crystal & system & theory & remark & isotropic hyperfine parameter a for ¹¹B [MHz] & ¹¹B anisotropic hyperfine constant b (A∥ = a + 2b) [MHz] \\
\hline
hexagonal BN & C–Mg defect pair (C_B–Mg_B), at the measured lattice, charge -1, spin 1/2, about C1 symmetry, nucleus: B with 3 N at 1.38 to 1.51 Å, 2.59 Å from the atom with the most spin & HSE06 & this charge is never the stable one; in a test radical the isotropic part was over 25% off the all-electron value & 2.90 & 1.97 \\